DFT results

| compound | space group | system | theory | remark | result |
|---|---|---|---|---|---|
| In3Al2AsN2P2 | Cm | - | PET-OMAD-S (machine-learned potential) | - | ΔEf -0.28 eV/atom |
| WMn2Pt | P4/mmm, no. 123 | - | PBEsol | doubtful | softest optical mode frequency at q = 0 (negative if unstable) 111.7 cm^-1 |
| TiPt2S2Se4 | P3m1, no. 156 | -1% biaxial strain parallel to (0001) | r²SCAN+D3(BJ) | - | out-of-plane strain normal to (0001) 1.639 % |
| Y2Ga3Al3 | Pmmm, no. 47 | - | MACE-MPA-0 (machine-learned potential) | - | bulk modulus K 66 GPa |
| Zr4CN2 | I-4m2, no. 119 | - | HSE06 | - | average volume per atom 14.0 A^3/atom |
| IrRh5Ni3 | P31m | on the lattice of Co5IrNi3 | HSE06 | - | DOS near EF (about ±0.2 eV) 0.871 states/eV per atom |
| A15 Nb3Si | Pm-3n, no. 223 | - | HSE06 | - | DOS near EF (about ±0.2 eV) 1.086 states/eV per atom |
| Zn4S2SeTe | I-42m, no. 121 | - | M06-SX | - | conduction-band effective mass 0.17 mₑ |